iron orthotantalate (F222) / AM05 / magnetization M 0.00 μB/atom
In$_{2}$SSe$_{2}$ (Cm) / r²SCAN / cell volume per atom 29.0 Å^3/atom
InZr$_{6}$Al (P4/mmm) / HSE / cell volume per atom 21.5 Å^3/atom
Ni$_{9}$Ga$_{2}$Ge (P$\bar{3}$m1) / HSE / calculated band gap 0.00 eV
delafossite copper(I) aluminate (R$\bar{3}$m), -0.8% uniaxial strain along [11-20] / GGA-PBEsol / calculated band gap 1.94 eV
BaSrTe2 (R-3m), +3% uniaxial strain along [11-20] / r²SCAN / minimum optical phonon frequency ω$_{min}$ at the Γ point (imaginary modes negative) 75.47 1/cm / orientationally averaged electronic relative permittivity ε$_{r}$,∞ 5.314 / n$_{avg}$ (long-wavelength limit, mean over directions) 2.305
CaZnSi (Cmcm) / SG4 / cell volume per atom 20.4 Å^3/atom
TaW$_{5}$Nb$_{2}$ (I4/mmm), on the lattice of TaW5Mo2 / HSE / calculated band gap 0.00 eV